Computed values

Y2ScAlO6 (P21/c) by MACE-MPA-0 (machine-learned potential) -> G_Hill 95.23 GPa, Hill Young's modulus E_H 242.8 GPa, isotropic Poisson ratio (VRH) 0.275, isotropic aggregate V_P 7.843 km s⁻¹, polycrystalline shear wave velocity 4.371 km s⁻¹, elastic Debye temperature θ_D 641.6 K
SrCa3Rh (R-3m), Cd at the Ca position, 1 in 21 by rev-vdW-DF2 (remark: doubtful: it includes the strain energy of another functional's geometry) -> energy of substitution 0.0 eV